First-principles data

With PBEsol, we obtain for NZP-type CaTi4P6O24 (+0.75% uniaxial strain along [0001]) an E_strain of 0.187 meV per atom and an axial stress under uniaxial loading (tensile positive) of 0.652 GPa.

Calculations on TiO2-B (+1% uniaxial strain along [010]) with Buckingham (force field) yield an E_strain of 1.084 meV per atom and an axial stress under uniaxial loading (tensile positive) of 2.889 GPa.

Calculations on ordered ZnS0.6Te0.4 (C2, monoclinic) (+2% uniaxial strain along [010]) with Stillinger-Weber (force field) yield an E_strain of 2.101 meV per atom and an axial stress under uniaxial loading (tensile positive) of 1.444 GPa.

Calculations on HfZr2GeO8 (I-4, tetragonal) (-0.5% biaxial strain in the (001) plane) with MACE-MPA-0 (machine-learned potential) yield an E_strain of 0.801 meV per atom and a ⟨σ∥⟩ (tension positive) of -2.282 GPa.